DFT results

Crystal	Case	Method	Remark	Binding energy offset of the aluminum 2p3/2 photoemission peak from the substrate's own peak [eV]
hydroxylated α-Al2O3(1-102), with 4.1 terminal OH and 4.1 bridging OH per nm²	surface Al atom (bonded to 5 O, and to Cl of the adsorbate; 1.6 Å below the adsorbate-free surface's top heavy atom) beside reacted SiCl4 (split into Cl3Si (on O) and Cl (on Al)), coverage 0.82 per nm²	HSE06 ΔSCF on r²SCAN+rVV10 geometries	its lab check passed, but had no case like this; other products may be lower	0.32